DFT results

formula	space group	functional	electron effective mass [electron masses]
Ba$_3$PbS$_4$	Pm-3m, cubic	r2SCAN+rVV10	0.26
CaHI	P4/nmm, tetragonal	r2SCAN+rVV10, without spin-orbit coupling	0.53
InGaHfS$_5$	P-3m1, trigonal	r2SCAN+rVV10	0.33
Li$_2$BaCaBi$_2$	P-3m1, trigonal	r2SCAN+rVV10	0.40
CaIn$_2$P$_2$	P6$_3$/mmc, hexagonal	r2SCAN+rVV10	0.30
chalcopyrite ZnSiAs2	I-42d	r2SCAN	0.35
Ac$_2$ZnGeO$_6$	Fm-3m, cubic	r2SCAN	0.30
BiCuS2	R-3m	r2SCAN	0.28
Na$_2$BaSbH	P4/mmm, tetragonal	r2SCAN+rVV10	0.41
In$_3$AsSe$_2$S	Cm, monoclinic	r2SCAN	0.15
BiPtNbO$_5$	Pm, monoclinic	r2SCAN+rVV10	0.79
CsBa2Ta3O10	P4/mmm	r2SCAN	0.45
GaAl$_2$N$_3$	Cmc2$_1$, orthorhombic	r2SCAN	0.30
GaSi$_2$P	R3m, rhombohedral	r2SCAN	0.32
Ag2TeBr6	P-31m	r2SCAN+rVV10	0.93
double perovskite Ba$_2$MgWO$_6$	-	r2SCAN	1.19
PbGe3S4	Pm	r2SCAN	0.26
Zn3TeO6	R3	r2SCAN+rVV10	0.27
KCu$_2$VSe$_4$	Ama2, orthorhombic	r2SCAN	4.05
Ba$_2$TeO$_4$	Fmm2, orthorhombic	r2SCAN	0.53
RbHgAuSe$_2$	Pccm, orthorhombic	r2SCAN+rVV10	0.45
Zn$_3$WN$_4$	P-43m, cubic	r2SCAN	1.10
stannite Cu$_2$ZnSiTe$_4$	-	r2SCAN	0.23
RbFeZnAs$_2$	I-4m2, tetragonal	r2SCAN	1.28